Simulation summary

Within HSE06, Hg2Ag3CuSi2S8 [P1, #1] is found to have an a-axis lattice constant of 6.537 Å, a cell parameter along the b axis of 6.903 Å, a c of 7.714 Å, a D_calc of 5.253 g/cm^3, a mean nearest-neighbour (NN) spacing of 2.271 Å and a shortest Si nearest-neighbour distance of 2.114 Å.

Within PBEsol, Sn4In3 [C2/m, #12] is found to have an average In-site bond length (8 nearest neighbors) of 3.121 Å.

Within HSE06, Cu4IrTi [F-43m, #216] (+2.4% biaxial strain in the (001) plane, other dimensions held) is found to have a DOS within ~0.2 eV of E_F of 0.670 states/eV per atom, a strain energy per atom of 17.92 meV/atom and a half-trace of the in-plane stress tensor (compression negative) of 8.833 GPa.

BaCo2Ge [P63/mmc] (at 1.5 GPa) was studied in r²SCAN (remark: doubtful), where its cell volume per atom equals 21.2 Å3/atom.

Within vdW-DF, SnC2N2Se2 [P-1, #2] (at 1 GPa) (remark: doubtful) is found to have a directionally averaged hole effective mass (harmonic mean) of 0.628 m0.

TiZrMg2O6 [R3, #146] (+2.4% biaxial strain in the (11-20) plane) was studied in r²SCAN, where its cell volume per atom equals 11.1 Å3/atom.

InCoV2 [Immm, #71] was studied in PBEsol, where its DOS within ~0.2 eV of E_F equals 1.054 states/eV per atom and its Fermi velocity averaged over the Fermi surface equals 2.241 10⁵ m/s.

Within WC, Sc2S2Se [Immm] (+3% shear strain between [001] and [100]) is found to have an average electron effective mass of 0.46 m0.

Within LAK, TiSc2N3 [P-3m1, #164] (on the lattice of Sc2HfN3) is found to have a DOS within ~0.2 eV of E_F of 0.253 states/eV per atom.

Within PBEsol, AlInO3 [R3c, #161] (on the lattice of BiAlO3) is found to have a Hill-averaged shear modulus G_H of 80.42 GPa, an E_Hill of 199.3 GPa, a C11 of 278.3 GPa, a C12 of 99.41 GPa, a C13 of 52.69 GPa and a C33 of 204.6 GPa.

Within PBEsol, BeHgCd2Te4 [Cm, #8] is found to have a calculated electronic band gap of 0.59 eV.

Zn2Ir2TiHfMg2 [P-4m2, #115] was studied in r²SCAN, where its C33 equals 187.7 GPa, its C44 equals 85.10 GPa, its ν_H equals 0.331, its polycrystalline longitudinal sound velocity equals 4.604 km s⁻¹, its transverse wave speed c_T in a polycrystalline solid equals 2.317 km s⁻¹ and its Debye temperature (elastic) equals 308.2 K.

Within OFR2, Pt2Pd2Ni5 [C2/m] is found to have a DOS within ~0.2 eV of E_F of 1.373 states/eV per atom, a spin polarisation near the Fermi level of -68.21 % and a maximum atom-resolved spin moment of 0.822 μ_B.

SnF2 [P4/nmm] was studied in HSE06, where its D_calc equals 5.748 g/cm^3, its mean nearest-neighbour (NN) spacing equals 2.515 Å, its a-axis lattice constant equals 3.703 Å, its c equals 6.602 Å and its average Sn-site bond length (9 nearest neighbors) equals 2.590 Å. Measurements on SnF2 (C2/c) find a density of 4.85 g/cm³ (293 K).

Zn2TeSO8 [P-4m2, #115] was studied in HSE06, where its calculated minimum vertical band gap equals 4.476 eV.

Within GFN1-xTB (tight binding), Ge4Si3C [R3m, #160] (+1.5% biaxial strain in the (11-20) plane) is found to have a cell volume per atom of 20.9 Å3/atom.

Ru2Cr2Ti2ZrHf [P-4m2, #115] was studied in PBEsol, where its ΔH_f equals -0.24 eV atom⁻¹.

Mn4Pt3 [R3, #146] (at 10 GPa) was studied in HSE12s (remark: not the ground state), where its DOS within ~0.2 eV of E_F equals 0.370 states/eV per atom, its spin polarisation near the Fermi level equals -30.69 % and its maximum atom-resolved spin moment equals 4.462 μ_B.

SnW2S5Te [Cm, #8] was studied in HLE17, where its average electron effective mass equals 2.01 m0.

Within PET-OMat-S (machine-learned potential), Al7Cu2Ni5 [Cmmm, #65] is found to have a Hill-averaged shear modulus G_H of 65.92 GPa, an E_Hill of 171.9 GPa, a ν_H of 0.304, a polycrystalline longitudinal sound velocity of 6.312 km s⁻¹, a transverse wave speed c_T in a polycrystalline solid of 3.352 km s⁻¹ and a Debye temperature (elastic) of 482.8 K.

Within PET-OMat-S (machine-learned potential), AuTlS2 [Cmcm, #63] is found to have a cell volume per atom of 31.3 Å3/atom.

Within optB88-vdW, Hf3Zr3PtSb2 [P-62m] (-1% biaxial strain in the (0001) plane) is found to have a DOS within ~0.2 eV of E_F of 0.725 states/eV per atom.

Ge5Si5C4 [R3m] (at 8 GPa) was studied in rMS-RPBEl, where its calculated electronic band gap equals 0.00 eV.

Zn3Be2S5 [R3m, #160] (at 2.5 GPa) was studied in r²SCAN, where its relative volume change equals -2.734 %.